DFT results

Calculations on the reaction Me-amd* + O* → CH3NC(CH2)NCH3* + OH* on Ru(10-11) (Me-amd: N,N'-dimethylacetamidinate) with harmonic transition-state theory on RPBE//rev-vdW-DF2 (remark: the barrier may be too low, as DFT didn't follow the whole path) yield a lg(kf/s⁻¹) at 200 °C, site-normalised, unit coverages of -1.8, a lg(kf/s⁻¹) at 300 °C, site-normalised, unit coverages of 0.6, a lg(kf/s⁻¹) at 400 °C, site-normalised, unit coverages of 2.4 and a 300 °C reverse rate constant per site at unit coverages, log10(k/s⁻¹) of 5.8.